Simulation summary

Formula; Space group; System; Functional; Remark; Result
amorphous SiO2 with 4.1 F atoms/nm²; -; "C atom (bonded to 2 H, N and C; one of 4 alike) of intact adsorbed Hf(NEtMe)4, adsorbed at a surface density of 0.69 × 10¹⁴ per cm²"; HSE06 ΔSCF on r2SCAN+rVV10 geometries; "its lab check passed, but had no case like this; one small patch, and a learned potential made the glass; the surface is metastable, as it has a lower form"; core-level C 1s binding energy (from the vacuum level of the adsorbate-free surface, calibrated to one measured line) 291.35 eV
clean TiN(100); -; "C atom (bonded to 3 H and Al; one of 2 alike) of intact adsorbed AlHMe2, adsorbed at a surface density of 0.86 × 10¹⁴ per cm²"; PBEsol ΔSCF on r2SCAN+rVV10 geometries; "its lab check passed, but had no case like this; the hole is probably overscreened in this small cell"; core-level C 1s binding energy (from the Fermi level, calibrated to one measured line) 284.56 eV
zinc-blende SiGe; -; complex formed by an interstitial oxygen atom and a germanium monovacancy (O_{i}–V_{Ge}), an ordered alloy, charge 0, C2v symmetry, local vibrational mode: the highest of 5, an asymmetric Si-O-Si stretch; HSE06 at r2SCAN's lattice; -; harmonic wavenumber (64-site cell, one k-point) 848 cm-1
W; Im-3m; Au on W's site at the ⟨100⟩ edge dislocation, Burgers vector ⟨100⟩, line along ⟨011⟩, glide plane (011), one defect per 8.9 Å of line; r2SCAN on PBEsol geometries; this method missed its lab check; binding energy to the dislocation (positive if they attract) 2.00 eV
one F atom replacing one O atom in amorphous In-Ga-Zn oxide (In:Ga:Zn atomic ratio 1:3:2); -; where the host O had one 1.89 Å bond to Ga and three bonds to Zn of 1.99, 1.99 and 2.00 Å; DD-PBE0; "a learned potential made the glass; not checked against measurements; one site in one model; one of its charges may have a lower form; the ion has left its site, so it's more like an interstitial near a neutral vacancy; includes a lasting rearrangement of the glass"; transition level below conduction band (+1/-1) -0.28 eV
Ta; P42/mnm; bound vacancy–hydrogen pair, H in V_Ta at the preferred Ta site, CN = 4 Ta, vacancy cost included, H from H2(g); r2SCAN; not checked against measurements; "solution energy (without zero-point energy) 2.32 eV; solution energy (with zero-point energy) 2.36 eV"
interstitial K near the interface of Si4O5N2 on Si(001); -; 0.3 Å into the Si from interface 2, bonded to 1 H + 2 N + 6 O at charge +1, bonded to 1 H + 2 N + 2 O + 2 Si at charge -1, Fermi level at the VBM of Si, against bcc K; HSE06; "one site in one model; includes a wider rearrangement of the stack; a hybrid's energy for a metal is a doubtful reference; not checked against measurements"; "formation energy (charge 0) 3.24 eV; formation energy (charge -1) 4.33 eV"
pristine Mo(110); -; band of the symmetric C-H stretch of CH3 bonded to Al (one mode per cell) at the reacting site after the step AlMe3 → AlMe2* + Me*, cell area 1.1 nm²; rev-vdW-DF2; "such values missed their lab check in r2SCAN+rVV10; the product may have lower forms"; harmonic wavenumber 2919 cm-1
amorphous In-Ga-Zn-O (In:Ga:Zn = 3:2:1); -; "O atom (bonded to 3 In and 1 Ga; 2.60 Å from the defect) at an O vacancy (charge +2; the missing O was bonded to 4 In; nearest metals In at 2.2 Å, In at 2.4 Å, In at 2.5 Å, In at 2.5 Å and In at 3.0 Å)"; r2SCAN; "not checked against measurements; a learned potential made the glass; without the cell's charged background, about 0.2 eV higher per unit of positive charge; with the core hole its sign may differ"; "initial-state O 1s binding-energy shift (relative to its element's mean in the defect-free film) 0.24 eV; initial-state O 1s binding-energy shift (relative to the same atom without the defect) 0.36 eV"
MoC; P-6m2; rhodium diffusion via vacancies, substitutional on the Mo site, paired with V_Mo; RPBE on r2SCAN geometries; not checked against measurements; solute-vacancy binding energy (positive if they attract) 0.50 eV
ZnTe (F-43m) with Ga on 1.56% of the Zn sites (2.8×10²⁰ cm⁻³); -; periodic array of neutral dopants, at the undoped r2SCAN+rVV10 lattice, no spin-orbit coupling; LAK on r2SCAN geometries; not checked against measurements; "shift of the valence band edge on doping (aligned at the host's cores) -0.005 eV; spectral weight kept by the valence band edge 100 %; share of the valence band edge on Ga 0.1 %; spin splitting of the valence band edge (minority minus majority) 0.005 eV"
a free-standing (011) film of 4 cation layers cut from polar orthorhombic (Pca21) Hf0.5Zr0.5O2; -; polar axis c, Hf and Zr in alternate planes, with 3 H2O taken up on each face and 1 × (H⁺ taken off on the positive face and H⁺ added on the negative face) per 37 Å² cell; r2SCAN+rVV10; "not checked against measurements; some molecules are loosely bound and turn easily; sensitive to the arrangement of H"; vacuum level at the polarization's positive face minus that at its negative face 0.26 eV
SiO2 on 4H-SiC(11-20); -; "added N atom (bonded to 4 Si at 1.76 to 1.96 Å; 2.3 Å into the 4H-SiC from the interface) at N on C's site with added H (charge +2; 0.5 Å into the 4H-SiC from the interface) in a stack"; HSE06 ΔSCF; "atoms' shifts narrowly missed their lab check; one small model of the interface"; core-level N 1s binding energy (from the valence band maximum of 4H-SiC, calibrated to one measured line) 398.65 eV
amorphous Si2N2O; -; reaction Si-O + H2S → Si-SH + H-O of one molecule with one Si-O bond, at the bond with the lowest transition state found; r2SCAN on r2SCAN+rVV10 geometries; "barely checked against measurements; a learned potential made the glass; probably about 0.2 eV too low, to judge by coupled cluster on molecules; the attacked bond doesn't fully break"; activation barrier (from the molecule's lowest state beside the bond) 0.58 eV
SiMe4 adsorbed on bare GaAs(110); -; coverage 0.74 per nm², intact; ωB97M-V//r2SCAN+rVV10; the same calculation in r2SCAN+rVV10 missed its lab check; adsorption energy (negative if bound) -0.57 eV
amorphous Al2O3 film on amorphous In3GaZn2O8; -; "In atom (bonded to 4 O at 2.04 to 2.32 Å and 1 Zn at 2.95 Å; 2.0 Å from the defect's centre; 7.0 Å into the amorphous In3GaZn2O8 from the interface) at an O vacancy (charge 0; 5.2 Å into the amorphous In3GaZn2O8 from the interface) in a stack"; r2SCAN ΔSCF on HSE06 geometries; "atoms' shifts narrowly missed their lab check; one small model of the interface"; core-level In 3d binding-energy shift (relative to the mean line inside the amorphous In3GaZn2O8 without the defect) -0.11 eV
Ti2AlN; P63/mmc; Be on N's site; RPBE on r2SCAN geometries; not checked against measurements; solution energy (against bulk Be and N2) 4.83 eV
amorphous Ga2O3; -; "O atom (bonded to 3 Ga; 2.10 Å from the defect) at an O vacancy holding two H (charge +2; as one H on metal and a hydroxyl; the missing O was bonded to 3 Ga; nearest metals Ga at 1.8 Å, Ga at 1.9 Å, Ga at 2.3 Å, Ga at 3.0 Å and Ga at 3.7 Å)"; HSE06 on r2SCAN geometries; "such values missed their lab check; a learned potential made the glass"; quadrupole coupling C_Q of ¹⁷O 6.16 MHz
monoclinic HfO2; -; complex formed by an interstitial fluorine atom and a niobium dopant on a hafnium site (F_{i}–Nb_{Hf}), +1 charge state, S = 1/2, symmetry close to C1; PBEsol on HSE06 geometries; -; "net spin on all the F atoms 0.11 electrons; net spin on all the Hf atoms -0.01 electrons; net spin on all the Nb atoms 0.00 electrons; net spin on all the O atoms 0.91 electrons"
the gas-phase protolysis W(CH3)4(NH2)2 + NH3 → W(CH3)3(NH2)3 + CH4; -; -; PW6B95-D3(BJ)//ωB97X-D3(BJ); the same calculation in ωB97M-V missed its lab check on activation energies; activation enthalpy at 298 K (from separated reactants, singlet path) 59.0 kJ/mol
amorphous In-Ga-Zn oxide (In:Ga:Zn = 5:1:6); -; Zn atom (bonded to 4 O at 1.93 to 2.11 Å), defect-free, quenched sample 6; r2SCAN with semicore states; "such values missed their lab check; a learned potential made the glass"; quadrupole coupling C_Q of ⁶⁷Zn 31.0 MHz
reaction [Hf(OH)6]²⁻ + C3H6O3 ⇌ [Hf(C3H4O3)(OH)4]²⁻ + 2 H2O in aqueous solution; -; ligand, in any protonation state: L-lactate; ωB97M-V/C-PCM//B3LYP-D4 with no outer waters; not checked against measurements, and ωB97M-V/SMD's mean absolute error on binding constants is 9.3 log units; log10 of the equilibrium constant at 25 °C 15.6
one Rh atom in Ir(100) (substitutional site, top surface layer); -; -; BEEF-vdW on rescaled rev-vdW-DF2 geometries; "the same calculation in rev-vdW-DF2 missed its lab check on pure metals; the real surface reconstructs, unlike this one"; "substitution energy (Rh taken from solid Rh, Ir returned to solid Ir) -0.31 eV; segregation energy (from the like site 3.8 Å deep, negative if this site is favored) -0.24 eV"
single C atom inserted into amorphous W4N; -; zero-point energy omitted, average of the model structures; RPBE on rescaled r2SCAN geometries; "not checked against measurements; a cell of the glass isn't fully settled; the settled glass's own saddles weren't calculated, which makes the barrier unsure; for H in metallic glasses such barriers are mostly above the measured ones; a learned potential made the glass"; activation energy of permeation (per atom, from diamond) 1.49 eV
interstitial O near the SiO2/Si0.5Ge0.5(001) interface, with the Si0.5Ge0.5 strained to Si; -; d = 0.9 Å from interface 2 into Si0.5Ge0.5, q = 0: 2 Si neighbours, q = -2: 2 Si neighbours; HISS; "one site in one model; shallow levels aren't counted; the defect moves or rebonds away from this site"; stable charge across the gap of Si0.5Ge0.5 0.00 e
WN; Pm-3m; added Sb atom, having taken the site of one W, which it pushed off; r2SCAN; -; "Bader charge of Sb 1.31 e; magnetic moment of Sb 0 μB; relaxation volume 13.6 Å³; shortest Sb-N distance 2.11 Å"
amorphous HfO2 film on amorphous InGaZn4O7; -; "O atom (bonded to 2 Zn at 2.06 to 2.20 Å, 1 In at 2.14 Å and 1 Hf at 2.16 Å; 3.1 Å from the defect's centre; 1.0 Å into the amorphous InGaZn4O7 from the interface) at an O vacancy (charge +2; 0.6 Å into the amorphous InGaZn4O7 from the interface) in a stack"; HSE06; "one small model of the interface; includes a wider rearrangement of the stack"; intrinsic-atomic-orbital (IAO) charge of O (ground state) -1.08 e
single interstitial Be atom in a-Ta50C25N25; -; starting positions at the largest voids, after relaxation, mean over sites; r2SCAN; a learned potential made the glass; "magnetic moment of Be (at the easiest hop's saddle) 0 μB; distance from Be to its nearest atom (at the easiest hop's saddle) 1.61 Å"
gaseous WCp2I2; -; -; ωB97X-D3(BJ); -; dipole moment 7.18 D
rhombohedral NbLiO3; R3c; iridium dopant on a lithium site (Ir_{Li}); r2SCAN; -; "distance from the Ir atom to its nearest neighbour, O (charge +6) 1.85 Å; displacement of the Ir atom from the lattice site (charge +6) 0.18 Å; distance from the Ir atom to its nearest neighbour, O (charge +5) 1.91 Å; displacement of the Ir atom from the lattice site (charge +5) 0.18 Å; distance from the Ir atom to its nearest neighbour, O (charge +4) 1.90 Å; displacement of the Ir atom from the lattice site (charge +4) 0.19 Å"
Ni(iPr-amd)2* → Ni(CH3CH(CH3)NC(CH3)NC(CH3)CH3)(iPr-amd)* + H* on Al/Ni-terminated NiAl(110) precovered with 2.4 CH3 per 100 Å²; -; 1.64 nm² cell, iPr-amd: N,N'-diisopropylacetamidinate; rev-vdW-DF2; "the barrier may be far too high, as the path may not begin at the reactant's lowest pose; the surface itself rearranges"; zero-point correction to the forward barrier -0.21 eV
gas-phase reaction Hf(MeCp)2(CH3)2 + SiF(OH)(OSiH3)2 → Hf(OSiF(OSiH3)2)(MeCp)(CH3)2 + MeCpH; -; "second reactant: a molecular model of a silanol beside a fluoride; surface modeled: silica; MeCpH: 1-methylcyclopentadiene"; ωB97X-D3(BJ); -; "activation entropy at 298 K and 1 bar (from separated reactants, singlet path) -225.3 J/(mol K); zero-point contribution to the activation enthalpy (from separated reactants, singlet path) -9.9 kJ/mol"